DFT results

r2SCAN+rVV10 predicts that NH4Sc(NH3)F4 [C2, monoclinic] has an electron density of states mass of 5.6 m_e, an effective density of conduction states at 300 K of 3.4e+20 per cm³, a distance to the next conduction band of 0.29 eV, a hole mass of 3.6 m_e, a hole density of states mass of 5.1 m_e and an effective density of valence states at 300 K of 2.9e+20 per cm³. r2SCAN+rVV10 predicts that NH4NiWSe4 [P1, triclinic] has an electron density of states mass of 5.1 m_e, an effective density of conduction states at 300 K of 2.9e+20 per cm³, a distance to the next conduction band of its spin of 0.71 eV, a hole mass of 2.0 m_e, a hole density of states mass of 3.3 m_e and an effective density of valence states at 300 K of 1.5e+20 per cm³.